Calculated properties

ordered GeS₀.₂Se₀.₄Te₀.₄ in P1, #1, ordered Cm structure with 40% unlike-atom pairs by DFT (LDA) (remark: doubtful: it includes the strain energy of another functional's geometry) -> energy measured from that of the Cm ordering with an unlike-pair fraction of 0% 3.254 meV atom⁻¹